compound; system; method; remark; ΔE_seg,FS from substitutional bulk Ru, solute in as-cleaved position, negative if bound [eV]
Mn segregating to the (21-31) twin boundary of hexagonal close-packed Ru; 1 solute atom per 0.93 nm²; r²SCAN; "not checked against measurements; the host has moments that may be an artifact"; -1.17